With DFT-PBEsol, we obtain for orthorhombic Ni3Co3FeMn (Pmm2, orthorhombic) (on the lattice of MnFePd3Ni3) a mean NN distance of 2.564 Å and an avg. NN distance at the Co site (12 neighbors) of 2.609 Å.
With DFT (r2SCAN), we obtain for orthorhombic TaPb2AlO6 (Pmm2, orthorhombic) (on the lattice of ScPb2TaO6) a mean NN distance of 2.032 Å and an avg. NN distance at the Al site (6 neighbors) of 2.068 Å.
Calculations on monoclinic Mo2WTiSe6Te2 (Cm, monoclinic) (+1% biaxial strain in the (100) plane, other dimensions held) with PBE+D3(BJ) yield a mean NN distance of 2.567 Å, a d_min(W–first shell) of 2.537 Å and a longest W bond length in the first coordination shell of 2.737 Å.
Calculations on trigonal AlPN2 (P3m1, trigonal) (on the lattice of AlBN2) with rev-vdW-DF2 yield a mean NN distance of 1.774 Å and a mean radius of the first coordination shell around the phosphorus site of 1.858 Å.
With DFT-PBE, we obtain for Ge3Si5 (Pm) (-2.4% uniaxial strain along [100], other dimensions held) a mean NN distance of 2.373 Å, a d_min(Ge–first shell) of 2.371 Å and a longest Ge bond length in the first coordination shell of 2.475 Å.
With DFT-PBEsol, we obtain for PbGe2C (R3m) (on the lattice of SnGe2C) a mean NN distance of 2.147 Å and an avg. NN distance at the Pb site (3 neighbors) of 2.298 Å.
With DFT (LDA), we obtain for monoclinic W3V2C2N3 (Pm, monoclinic) (+3% biaxial strain in the (001) plane, other dimensions held) a mean NN distance of 2.157 Å, a d_min(W–first shell) of 2.170 Å and a longest W bond length in the first coordination shell of 2.203 Å.
Calculations on a nanosheet of WCSe (+1.5% biaxial strain in its plane) with DFT-PBEsol yield a mean NN distance of 2.038 Å, an out-of-plane distance between the outermost atoms of 3.988 Å, a d_min(C–first shell) of 2.035 Å and a longest C bond length in the first coordination shell of 2.102 Å.
Calculations on a sheet of LaBr2 (+1% biaxial strain in its plane) with DFT-PBE yield a mean NN distance of 3.068 Å, an out-of-plane distance between the outermost atoms of 3.775 Å, a d_min(La–first shell) of 3.068 Å and a longest La bond length in the first coordination shell of 3.068 Å.
With DFT (LDA), we obtain for orthorhombic Cd2Hg2SeSTe2 (Pmm2, orthorhombic) (+1% biaxial strain in the (001) plane, other dimensions held) a mean NN distance of 2.646 Å, a d_min(Hg–first shell) of 2.605 Å and a longest Hg bond length in the first coordination shell of 2.786 Å.
Calculations on hexagonal CaLiP (P-62m, hexagonal) (+2% biaxial strain in the (0001) plane, other dimensions held) with DFT-PBEsol yield a mean NN distance of 2.769 Å, a d_min(Li–first shell) of 2.641 Å and a longest Li bond length in the first coordination shell of 3.289 Å.
Calculations on TaGeSi (I4mm) (+2% uniaxial strain along [110], other dimensions held) with DFT-PBE yield a mean NN distance of 2.733 Å, a d_min(Si–first shell) of 2.721 Å and a longest Si bond length in the first coordination shell of 2.847 Å.
With DFT-PBE, we obtain for rhombohedral NbTi4Zr2N7 (R-3m, rhombohedral) (+1.5% biaxial strain in the (0001) plane, other dimensions held) a mean NN distance of 2.201 Å, a d_min(Zr–first shell) of 2.263 Å and a longest Zr bond length in the first coordination shell of 2.272 Å.
With DFT-PBEsol, we obtain for orthorhombic W2GeSi3 (Amm2, orthorhombic) (+1.6% biaxial strain in the (001) plane, other dimensions held) a mean NN distance of 2.612 Å, a d_min(W–first shell) of 2.629 Å and a longest W bond length in the first coordination shell of 2.700 Å.
Calculations on orthorhombic VTaO4 (Cmmm, orthorhombic) (+1.6% biaxial strain in the (001) plane, other dimensions held) with DFT-PBE yield a mean NN distance of 2.019 Å, a d_min(Ta–first shell) of 2.015 Å and a longest Ta bond length in the first coordination shell of 2.020 Å.
With DFT-PBEsol, we obtain for rhombohedral Ge4S7Se (R3m, rhombohedral) (on the lattice of Sn4S7Se) a mean NN distance of 2.490 Å and an avg. NN distance at the Ge site (6 neighbors) of 2.511 Å.